Calculated properties

Task: estimate the PBEsol ΔSCF on r2SCAN+rVV10 geometries result for a Sn atom (in C6H17N3Sn; bonded to 3 N, and to O of the surface) of the adsorbed product of the step O-Sn(NMe2)3* + H → O-Sn(NMe2)2(NMeCH2)* + H2 (earlier: Sn(NMe2)4 binds at O-H and loses NMe2 as HNMe2) on α-cristobalite SiO2 (101) with silanol number αOH = 4.9 nm⁻² (single silanols) (adsorption density 0.61 nm⁻²) (remark: its lab check passed, but had no case like this; its calibration, in a metal, may not carry over; the product may have lower forms; less sure, as electrons probably drifted into a level that the hole pulls down).
Answer: binding energy Eb of the tin 3d5/2 level with respect to the vacuum level of the surface without adsorbates (calibrated to one measured line) 492.45 eV

Q: What does HSE06 on r2SCAN geometries give for interstitial H at the coherent twin boundary on (111) in GaSb (F-43m) (rotation twin, q = +1) (remark: not checked against measurements)?
A: The minimum segregation energy over sites in the planar fault, for the side of the polar fault on which the defect has the lower energy, negative if bound to the fault is -0.050 eV.

Q: What does DD-PBE0 on HSE06 geometries give for the N_O–V_O center in ordered Hf0.5Zr0.5O2 (Pc) (polar orthorhombic phase, Hf and Zr in alternate (001) planes, charge 0, spin 1/2, on the O site with 1 Hf and 2 Zr at a mean 2.11 Å and the O site with 2 Hf and 2 Zr at a mean 2.19 Å, about C1 symmetry, nucleus: Hf with 5 O at 2.08 to 2.19 Å and 1 N at 2.13 Å, 3.93 Å from the atom with the most spin) (remark: the isotropic part lacks core polarization)?
A: The A_iso(¹⁷⁷Hf) is 56.7 MHz and the ¹⁷⁷Hf dipolar HFC A_dip (A∥ = A_iso + 2A_dip) is 6.85 MHz.

Q: What does r2SCAN+rVV10 give for the ligand transfer F* + AlCl(CH3)2 → CH3* + AlFCl(CH3), which hands CH3 to a top Ga atom (originally bonded to 3 F and 2 O; already with 1 CH3 in place of as many F) on (010) surface of fluorinated β-Ga2O3, 11.6 F atoms/nm² (periodic surface cell, 1.37 nm² in area) (remark: the ligand ends on another atom; the surface is metastable, as it has a lower form)?
A: The C-Ga distance in the product between the atoms that were meant to bond is 3.70 Å.